Compound & Space group & System & Method & Theoretical band gap [eV] & experimental value \\
\hline
Cu2TiSe3 & Cm & - & DFT-HSE06 & 1.24 & - \\
Sr$_{2}$ZnPBi & P2$_{1}$/m & - & PBEsol+D3(BJ) & 0.17 & - \\
Sc$_{2}$CoRuC$_{4}$ & P$\bar{4}$m2 & - & DFT-r2SCAN & 0.00 & - \\
PtS & Fm-3m & - & DFT-PBEsol & 0.00 & PtS (tetragonal, B17, P42/mmc): band gap = 0.64 eV (polycrystal, thermal gap, p-type) \\
RhCo$_{3}$ & P6$_{3}$/mmc & - & HSE03 & 0.00 & - \\
(001)-oriented Ni$_{5}$Cu$_{4}$ surface & I4/mmm & 5.2 Å film & DFT-HSE06 & 0.00 & - \\
(010)-oriented AuNi$_{3}$Sn$_{3}$ surface & Cm & 4.0 Å film & DFT-HSE06 & 0.00 & - \\
ordered Al$_{0.5}$Ga$_{1.5}$SiO$_{5}$ & Cm & - & DFT-PBEsol & 3.63 & - \\